Computed values

formula & space group & method & result & experimental value \\
\hline
Mg2CuGaTe4 & I-42m & r2SCAN meta-GGA & volumetric mass density 4.717 g/cm3; mean nearest-neighbour distance 2.662 Å; unit-cell parameter a 6.225 Å; lattice constant c 12.58 Å; mean distance d$_{avg}$ of the 4 nearest atoms from the Te site 2.707 Å & - \\
MgY2Li & P4mm & r2SCAN meta-GGA & volumetric mass density 3.182 g/cm3; mean nearest-neighbour distance 3.181 Å; unit-cell parameter a 3.778 Å; lattice constant c 7.644 Å; mean distance d$_{avg}$ of the 13 nearest atoms from the Li site 3.384 Å & - \\
Mo$_{6}$RuCo intermetallic & Pm-3 & r2SCAN meta-GGA & volumetric mass density 10.26 g/cm3; mean nearest-neighbour distance 2.511 Å; unit-cell parameter a 4.920 Å; mean distance d$_{avg}$ of the 14 nearest atoms from the Mo site 2.859 Å & - \\
BiY$_{4}$P$_{2}$Se & P2/m & r2SCAN meta-GGA & volumetric mass density 5.807 g/cm3; mean nearest-neighbour distance 2.877 Å; unit-cell parameter a 7.142 Å; lattice parameter b 4.122 Å; lattice constant c 7.253 Å; conventional unit cell angle β 109.1 deg & - \\
Ga$_{2}$Au$_{2}$Se$_{3}$Te & C2 & HSE06 hybrid DFT & volumetric mass density 7.179 g/cm3; mean nearest-neighbour distance 2.486 Å; unit-cell parameter a 12.68 Å; lattice parameter b 6.060 Å; lattice constant c 6.059 Å; conventional unit cell angle β 116.9 deg & - \\
ordered Sc$_{0.625}$Al$_{0.375}$N & Pmmm & HSE06 hybrid DFT & volumetric mass density 4.219 g/cm3; mean nearest-neighbour distance 2.122 Å; unit-cell parameter a 3.073 Å; lattice parameter b 6.140 Å; lattice constant c 8.715 Å; mean distance d$_{avg}$ of the 6 nearest atoms from the Al site 2.151 Å & - \\
sodium strontium scandium fluoride (NaSrScF$_{6}$) & P312 & HSE06 hybrid DFT & volumetric mass density 3.166 g/cm3; unit-cell parameter a 5.640 Å; lattice constant c 5.132 Å & - \\
cesium potassium yttrium chloride (Cs$_{2}$KYCl$_{6}$) & Fm-3m & r2SCAN meta-GGA & volumetric mass density 2.877 g/cm3; mean nearest-neighbour distance 2.926 Å; unit-cell parameter a 11.19 Å; mean distance d$_{avg}$ of the 6 nearest atoms from the Y site 2.625 Å & a = 11.128 Å (elpasolite (cubic K2NaAlF6 type), powder X-ray diffraction) \\
LiMgZn$_{3}$Al intermetallic & R3m & r2SCAN meta-GGA & volumetric mass density 4.362 g/cm3; mean nearest-neighbour distance 2.719 Å; mean interatomic distance between magnesium and its 16 nearest neighbouring atoms 3.056 Å; mean interatomic distance between lithium and its 16 nearest neighbouring atoms 3.055 Å & - \\
Ni$_{4}$Mg$_{2}$As$_{3}$P & Amm2 & DFT (PBEsol) & volumetric mass density 6.073 g/cm3; mean nearest-neighbour distance 2.378 Å; unit-cell parameter a 5.874 Å; lattice parameter b 5.421 Å; lattice constant c 9.258 Å; mean interatomic distance between phosphorus and its 5 nearest neighbouring atoms 2.202 Å & - \\
Sr2Ca4GeO8 & I4/mmm & r2SCAN meta-GGA & volumetric mass density 3.981 g/cm3; mean nearest-neighbour distance 2.205 Å; unit-cell parameter a 6.794 Å; lattice constant c 9.688 Å; mean interatomic distance between calcium and its 6 nearest neighbouring atoms 2.433 Å; mean interatomic distance between strontium and its 6 nearest neighbouring atoms 2.437 Å & - \\
ZrAlGa2 & P4/mmm & r2SCAN meta-GGA & volumetric mass density 6.295 g/cm3; mean nearest-neighbour distance 2.876 Å; unit-cell parameter a 4.110 Å; lattice constant c 4.024 Å; mean distance d$_{avg}$ of the 12 nearest atoms from the Al site 2.886 Å & - \\